Simulation summary

reaction Rh(cod)(Cp)* → Rh(cyclo[CCHCHCHCH])(cod)* + H* on Rh(211), cod: 1,5-cyclooctadiene; optB88-vdW//rev-vdW-DF2 (remark: the same calculation in rev-vdW-DF2 missed its lab check); activation barrier relative to the adsorbed reactant: 0.62 eV; saddle-point energy with respect to the gaseous reactant: -2.45 eV
CO(ads) → C(ads) + O(ads) over Si-terminated CoSi2 (111); optB88-vdW//rev-vdW-DF2 (remark: the same calculation in rev-vdW-DF2 missed its lab check; the surface itself rearranges; a much lower path may exist); activation barrier relative to the adsorbed reactant: 2.08 eV; saddle-point energy with respect to the gaseous reactant: 0.63 eV
the reaction AlH(CH3)2Br* → AlH(CH3)2* + Br* on Al-terminated Al3Ta(110); r2SCAN+rVV10//rev-vdW-DF2 (remark: the same calculation in rev-vdW-DF2 missed its lab check; the barrier may be too low, as DFT didn't follow the whole path); activation barrier relative to the adsorbed reactant: 0.40 eV
the reaction CH2OH* → CHOH* + H* on Mo(321); r2SCAN+rVV10//rev-vdW-DF2 (remark: the same calculation in rev-vdW-DF2 missed its lab check); activation barrier relative to the adsorbed reactant: 0.77 eV
scission of surface-bound CNC into surface-bound CN and a carbon adatom on Co(0001); r2SCAN+rVV10//rev-vdW-DF2 (remark: the same calculation in rev-vdW-DF2 missed its lab check); activation barrier relative to the adsorbed reactant: 0.47 eV
dissociation of adsorbed BH2OH into adsorbed BHOH and H on W(110); RPBE//rev-vdW-DF2; activation barrier relative to the adsorbed reactant: 0.17 eV; saddle-point energy with respect to the gaseous reactant: -1.49 eV
SiF(a) → F(a) + Si(a) on the Mo5Si3(110) surface terminated by Si; optB88-vdW//rev-vdW-DF2 (remark: the same calculation in rev-vdW-DF2 missed its lab check; the saddle has no imaginary mode on a rigid slab); activation barrier relative to the adsorbed reactant: 1.07 eV
decomposition of surface-bound CCHCHC to 2 surface-bound CHC fragments on the Ru(10-15) facet; RPBE//rev-vdW-DF2; activation barrier relative to the adsorbed reactant: 0.88 eV